amorphous Ga-Zn oxide (Ga:Zn = 1:2), 16 O atoms (those within 4 Å of the defect) at an O vacancy holding one H (charge +1; as H on metal; the missing O was bonded to 1 Ga and 3 Zn; nearest metals Ga at 1.8 Å, Zn at 2.3 Å, Zn at 2.4 Å, Zn at 2.5 Å and Zn at 3.6 Å) by r2SCAN meta-GGA (remark: not checked against measurements; a learned potential made the glass; without the cell's charged background, about 0.2 eV higher per unit of positive charge) → initial-state ⟨E_B(defect) − E_B(no defect)⟩ for the O 1s level of the same atoms -0.06 eV